Formula	System	Functional	Remark	Result
the reaction CNC(CH2)NC* → CH2CNC* + CN* on Ru(0001) precovered with 3.9 CN per nm²	1.02 nm² cell	harmonic transition-state theory on optB88-vdW//rev-vdW-DF2	the same calculation in rev-vdW-DF2 missed its lab check on clean surfaces' barriers; the layer rearranges into a higher form than its reference, and a lower one may exist	log10 of the forward rate constant in s⁻¹ (200 °C) 2.3; log10 of the forward rate constant in s⁻¹ (300 °C) 4.3; log10 of the forward rate constant in s⁻¹ (400 °C) 5.7; log10 of the backward rate constant in s⁻¹ (300 °C, per site at unit coverages) 7.4
reaction CH2CC* + O* → CHCC* + OH* on the Mo(321) surface	-	harmonic transition-state theory on rev-vdW-DF2	this method missed its lab check on barriers	log10 of the forward rate constant in s⁻¹ (200 °C, per site at unit coverages) -1.1; log10 of the forward rate constant in s⁻¹ (300 °C, per site at unit coverages) 1.4; log10 of the forward rate constant in s⁻¹ (400 °C, per site at unit coverages) 3.1; log10 of the backward rate constant in s⁻¹ (300 °C, per site at unit coverages) 3.2